Calculated properties

Within the mean of r2SCAN and BEEF-vdW, oxygen on a monolayer of Re on W(110) at +1% strain is found to have an energy of adsorption of oxygen at 1/4 ML surface coverage of -3.51 eV, an adsorption energy E$_{ads}$ of the O added between 1/4 and 1/2 ML of -3.18 eV, a ΔE$_{ads}$(O, 1/2 → 1 ML) of -2.73 eV, a work-function change Δφ at 1/4 monolayer of 0.23 eV, a wavenumber of the perpendicular mode of adsorbed O at 1/4 ML of 492 cm^-1 and a surface–subsurface layer swap energy with adsorbed O of -0.12 eV atom⁻¹.
an O adlayer on a monolayer Pt film atop Os on Ti(0001) under an imposed strain of +4% was studied in PET-MAD (a learned potential), where its energy of adsorption of oxygen at 1/4 ML surface coverage equals -2.60 eV, its adsorption energy E$_{ads}$ of the O added between 1/4 and 1/2 ML equals -1.95 eV, its ΔE$_{ads}$(O, 1/2 → 1 ML) equals -0.817 eV and its wavenumber of the perpendicular mode of adsorbed O at 1/4 ML equals 337 cm^-1.
the monolayer Al/Ru(0001) surface with adsorbed oxygen was studied in r2SCAN (VASP, four layers), where its energy of adsorption of oxygen at 1/4 ML surface coverage equals -4.71 eV, its adsorption energy E$_{ads}$ of the O added between 1/4 and 1/2 ML equals -4.66 eV, its ΔE$_{ads}$(O, 1/2 → 1 ML) equals -4.80 eV, its work-function change Δφ at 1/4 monolayer equals 0.34 eV and its wavenumber of the perpendicular mode of adsorbed O at 1/4 ML equals 490 cm^-1.
Within r2SCAN (VASP, free layers: 2, k points: 12, layers: 4), oxygen on Re(0001) at +1% strain is found to have an energy of adsorption of oxygen at 1/4 ML surface coverage of -3.79 eV, an adsorption energy E$_{ads}$ of the O added between 1/4 and 1/2 ML of -3.65 eV, a work-function change Δφ at 1/4 monolayer of 0.07 eV and a wavenumber of the perpendicular mode of adsorbed O at 1/4 ML of 541 cm^-1.
oxygen chemisorbed on a one-atom-thick rhenium overlayer on osmium on the (111) face of platinum was studied in RPA (VASP), where its energy of adsorption of oxygen at 1/4 ML surface coverage equals -3.53 eV.
Within PET-MAD (a learned potential), oxygen chemisorbed on a one-atom-thick technetium overlayer on titanium on the (0001) face of ruthenium is found to have an energy of adsorption of oxygen at 1/4 ML surface coverage of -4.66 eV, an adsorption energy E$_{ads}$ of the O added between 1/4 and 1/2 ML of -4.02 eV, a ΔE$_{ads}$(O, 1/2 → 1 ML) of -3.93 eV and a wavenumber of the perpendicular mode of adsorbed O at 1/4 ML of 540 cm^-1.
Within the mean of r2SCAN and BEEF-vdW, oxygen adsorbed on Hf(0001) strained by +3% is found to have an energy of adsorption of oxygen at 1/4 ML surface coverage of -6.32 eV, an adsorption energy E$_{ads}$ of the O added between 1/4 and 1/2 ML of -6.15 eV, a ΔE$_{ads}$(O, 1/2 → 1 ML) of -5.42 eV, a work-function change Δφ at 1/4 monolayer of -0.30 eV and a surface–subsurface layer swap energy with adsorbed O of 0.00 eV atom⁻¹.
oxygen on a monolayer of V on Ni(111) at +4% strain was studied in PET-MAD (a learned potential), where its energy of adsorption of oxygen at 1/4 ML surface coverage equals -5.79 eV, its adsorption energy E$_{ads}$ of the O added between 1/4 and 1/2 ML equals -5.39 eV, its ΔE$_{ads}$(O, 1/2 → 1 ML) equals -4.34 eV and its wavenumber of the perpendicular mode of adsorbed O at 1/4 ML equals 568 cm^-1.
Within HSE06 (our DFT code), oxygen adsorbed on Os(0001) strained by +6% is found to have an energy of adsorption of oxygen at 1/4 ML surface coverage of -2.99 eV, an adsorption energy E$_{ads}$ of the O added between 1/4 and 1/2 ML of -2.08 eV, a ΔE$_{ads}$(O, 1/2 → 1 ML) of -1.85 eV and a work-function change Δφ at 1/4 monolayer of 0.15 eV.
Within PET-MAD (a learned potential), an O adlayer on a monolayer Al film atop Re on Rh(111) under an imposed strain of -2.5% is found to have an energy of adsorption of oxygen at 1/4 ML surface coverage of -5.36 eV, an adsorption energy E$_{ads}$ of the O added between 1/4 and 1/2 ML of -5.12 eV, a ΔE$_{ads}$(O, 1/2 → 1 ML) of -5.60 eV and a wavenumber of the perpendicular mode of adsorbed O at 1/4 ML of 513 cm^-1.
oxygen chemisorbed on a one-atom-thick iridium overlayer on the (111) face of rhodium at -2 percent strain was studied in PET-MAD (a learned potential), where its energy of adsorption of oxygen at 1/4 ML surface coverage equals -2.69 eV, its adsorption energy E$_{ads}$ of the O added between 1/4 and 1/2 ML equals -2.29 eV, its ΔE$_{ads}$(O, 1/2 → 1 ML) equals -0.733 eV and its wavenumber of the perpendicular mode of adsorbed O at 1/4 ML equals 535 cm^-1.
O/Pt(111) was studied in r2SCAN (our DFT code), where its energy of adsorption of oxygen at 1/4 ML surface coverage equals -1.36 eV, its adsorption energy E$_{ads}$ of the O added between 1/4 and 1/2 ML equals -0.753 eV, its work-function change Δφ at 1/4 monolayer equals 0.15 eV and its wavenumber of the perpendicular mode of adsorbed O at 1/4 ML equals 464 cm^-1.